DFT results

r²SCAN run on Li2TiO2 in P21/m finished: formation energy = -2.2 eV atom⁻¹
Boltzmann equation in r2SCAN run on GaAlGeSiAs2 in Pmn21 finished: relative coherence contribution to the lattice thermal conductivity at 300 K (BTE, r2SCAN) = 0.30 %, κL,max/κL,min at 300 K (r2SCAN, BTE) = 1.28, lowest principal lattice thermal conductivity at 300 K from the phonon Boltzmann equation with r2SCAN force constants = 35.13 W/m·K, mean relative phonon linewidth at 300 K (BTE, r2SCAN) = 0.33 %, κl,avg at T = 300 K (r²SCAN) = 38.7 W/m·K
AMSET without the carriers' screening of phonons (r2SCAN's bands fitted to HSE06's, with spin-orbit coupling) run on Mg7Sn2Sb2 in Fd-3m, temperature: 300, bands: hse06, carriers: electrons, doping: 19 finished: AMSET thermopower at n = 10¹⁹ cm⁻³ and T = 300 K = -181 uV/K, AMSET-calculated power factor (PF) at 300 K, maximised over electron concentration = 7.7 μW/(cm K²), peak n-type thermoelectric power factor S²σ at 300 K along the most favorable axis, from AMSET = 7.7 μW/(cm K²), AMSET peak σS² along the most favourable axis divided by σS² along the least favourable axis at equal n-type doping and 300 K = 1.0, maximum n-type thermoelectric figure of merit at 300 K for an assumed κL = 0.19
r2SCANh run on ordered Ba₀.₂₅Sr₀.₇₅WON₂ in P1 finished: net spin moment = 0.0 Bohr magnetons per atom
r²SCAN run on BeAl₂O₄ in Pnma finished: theoretical minimum direct band gap = 7.35 eV [experiment: band gap = 9.0 eV (approximate value)]
Boltzmann equation in the hybrid HSE06 run on Sr₃WO₆ in P2₁/c, temperature: 300 finished: orientationally averaged κph at T = 300 K from the BTE with HSE06 force constants = 1.66 W/m·K, min. principal κL (300 K, BTE, HSE06) = 1.57 W/m·K, anisotropy factor κ_lat(max)/κ_lat(min) at T = 300 K from the BTE with the HSE06 hybrid functional = 1.14, average phonon linewidth-to-frequency ratio at 300 K from the Boltzmann transport equation with HSE06 = 4.80 %, proportion of lattice thermal conductivity due to interband phonon tunnelling at 300 K (Boltzmann transport, HSE06) = 28.00 %
phonons alone in PBEsol, with the spins held in order, at 300 K run on Mn₇CoBi₄Sb₄ in C2/m (remark: relaxed again to a volume 11% smaller than its try's) finished: phonon contribution to the electrical resistivity at 300 K = 37.02 μΩ-cm, electron mean free path due to electron-phonon scattering at 300 K = 6.3 nm
r2SCAN+U run on CoRh₅V₆O₂₄ in P1 finished: formation energy = -1.8 eV atom⁻¹